compound, space group, theory, volume [Å³/atom]
O1 Pt1 Sc3, Pm3̄m, SCAN, 15.9